{"formula": "a-HfO2 with a surface OH coverage of 6.7 per nm²", "case": "tris(methylcyclopentadienyl)yttrium adsorbed, 1.19 nm² cell", "xc": "transition-state theory on rev-vdW-DF2//r2SCAN+rVV10", "remark": "not checked against measurements; crowded by its periodic images; one patch of a glass that a learned potential made", "Arrhenius activation energy of molecular desorption (250 °C) [eV]": 1.22, "log10 of the rate constant of molecular desorption in s⁻¹ (150 °C)": 5.2, "log10 of the rate constant of molecular desorption in s⁻¹ (250 °C)": 8.0, "log10 of the rate constant of molecular desorption in s⁻¹ (350 °C)": 9.9, "log10 of the rate constant of molecular desorption in s⁻¹ (450 °C)": 11.2}